DFT results

According to HSE06 on r2SCAN geometries, an O atom (bonded to 2 In and 2 Ga; 3.61 Å from the defect) at interstitial H (charge -1; as H on metal; nearest metals In at 1.9 Å, In at 2.0 Å, In at 2.3 Å, Ga at 3.2 Å and In at 3.3 Å) in a-In-Ga-O (cation ratio In:Ga = 2:1) (remark: such values missed their lab check; a learned potential made the glass; usually not the lowest form at this charge) has a ¹⁷O NMR quadrupolar coupling parameter C_Q of 3.10 MHz.
At the HISS level, an O dangling bond (backed by two Hf) with added H near the interface of amorphous HfO2 on monolayer MoS2 (1.2 Å into the amorphous HfO2 from interface 2) (remark: one site in one model; shallow levels aren't counted; a lower structure may be missing) shows a stable charge state across the band gap of monolayer MoS<sub>2</sub> of 0.00 e.
At the optB88-vdW//rev-vdW-DF2 level, the reaction Rh(acac)(cod)* → Rh(acac)* + cod* on Rh(211) precovered with 7.9 O per nm² (1.78 nm² cell, acac: acetylacetonate, cod: 1,5-cyclooctadiene) (remark: the same calculation in rev-vdW-DF2 missed its lab check on clean surfaces' barriers; the surface itself rearranges; the clean surface was searched harder than the layer; DFT didn't follow the whole path; it binds differently on the clean surface) shows a change in transition-state energy from the clean surface, with both energies relative to the gas of 2.28 eV.
According to HISS, F on O's site in amorphous In-Zn oxide (In:Zn = 1:1) (mean over sites) (remark: a learned potential made the glass; not checked against measurements; the sites that gave a value needn't be typical; some of the neutral vacancies are shallow in r2SCAN, and may ionise in a larger cell) has a Fermi level, counted upwards from the conduction band minimum, at which the ion takes two electrons and parts into a neutral O vacancy and a distant ion (charge +1) of 0.47 eV.
According to DFT-r2SCAN, an O atom (bonded to 2 In and 1 Ga; 2.94 Å from the defect) at an O vacancy (charge 0; the missing O was bonded to 1 In and 2 Ga; nearest metals Ga at 1.2 Å, In at 2.2 Å, Ga at 2.6 Å, Ga at 2.8 Å and Ga at 3.5 Å) in amorphous In-Ga oxide (In:Ga = 1:2) (remark: such values missed their lab check; a learned potential made the glass; the sign means little, as η is near 1) has a ¹⁷O NMR quadrupolar coupling parameter C_Q of -4.89 MHz and an asymmetry parameter η of the electric field gradient tensor of 0.91.
According to rev-vdW-DF2, Si3H8 adsorbed on Si-terminated tetragonal MoSi2(112) precovered with 9.7 CO per nm² (1.24 nm² cell) (remark: the surface itself rearranges; the layer rearranges into a lower form than its reference; the layer has a lower arrangement that the search missed; may include a further rebuilding of the surface) has a q<sub>ads</sub> (Bader) of 0.13 e, an adsorption-induced work function change of -0.88 eV and a maximum harmonic vibrational wavenumber of the adsorbate of 2202 cm⁻¹.
According to r2SCAN ΔSCF on r2SCAN+rVV10 geometries, a surface Hf atom (bonded to 6 O, and to C of the adsorbate; 1.3 Å below the adsorbate-free surface's top heavy atom) beside intact adsorbed hexafluorobutadiene on bare monoclinic HfO2(-111) (coverage 0.76 per nm²) (remark: its lab check passed, but had no case like this; its calibration, in a metal, may not carry over; at best metastable, as a reacted form is lower; less sure for a transition metal in a compound) has a Hf 4f7/2 binding energy (referenced to the vacuum level of the adsorbate-free surface, calibrated to one measured line) of 21.24 eV.
At the harmonic transition-state theory on RPBE//rev-vdW-DF2 level, the reaction Co(tmeda)Cl2* → CoCl2* + tmeda* on Si-terminated CoSi2(111) precovered with 6.1 I per nm² (1.49 nm² cell, tmeda: tetramethylethylenediamine) (remark: an adsorbed state may be short-lived; the layer rearranges into a higher form than its reference, and a lower one may exist; the search may have missed a lower arrangement of the layer; getting through the layer probably has a higher barrier; may be too fast, as any rise to the separated fragments isn't counted; the reactant is unbound in this method, so this means little) shows a lg(k<sub>fwd</sub>/s⁻¹) at 200 °C of -3.2, a lg(k<sub>fwd</sub>/s⁻¹) at 300 °C of -0.3 and a lg(k<sub>fwd</sub>/s⁻¹) at 400 °C of 1.8.